First-principles data

CoCuO5SrY [P4mm, tetragonal]
functional: r2SCAN+rVV10
volumetric mass density: 5.84 g/cm^3
energy above the lowest-energy combination of other phases: 30 meV/atom
E_coh: 5.64 eV per atom

F6HfV [Fm-3m, cubic]
functional: DFT (r2SCAN)
volumetric mass density: 4.25 g/cm^3
energy above the lowest-energy combination of other phases: 0 meV/atom
E_coh: 5.73 eV per atom

BaLa2O4 [Cmcm, orthorhombic]
functional: DFT (r2SCAN)
volumetric mass density: 6.18 g/cm^3
energy above the lowest-energy combination of other phases: 39 meV/atom
E_coh: 6.43 eV per atom

(S2Cl2)(POCl3) [P1]
functional: PBE+D3
volumetric mass density: 1.89 g/cm^3